Simulation summary

When antiperovskite Ca3NBi (Pm-3m) is calculated with PBE0, the computed energy band gap is 1.7 eV.

We ran DFT (r2SCAN) on In2Au (Fm-3m, No. 225) (biaxially strained by +1.6% in the (001) plane) and found that its computed energy band gap is 0.0 eV. Measurements on unstrained In2Au (Fm-3m) find a band gap of 0 eV (a metal, no gap).

We ran HSE06@PBE on ordered Ga0.5Al0.5N (P4/mmm, No. 123) (biaxially strained by +2.4% in the (001) plane) and found that its computed energy band gap is 2.2 eV.

We ran SCAN on calcium carbide-I and found that its computed energy band gap is 1.7 eV.

When CsRbBr2 (P4/mmm) is calculated with DFT (LDA), the computed energy band gap is 4.1 eV.

We ran DFT-PBEsol on LaCu2 (P6/mmm) (at 10 GPa) and found that its computed energy band gap is 0.0 eV.

We ran HSE06@PBE on BGaP2 (R3m) and found that its computed energy band gap is 1.1 eV.

We ran SCAN on AlTiRu2 (P4/mmm, No. 123) and found that its computed energy band gap is 0.0 eV.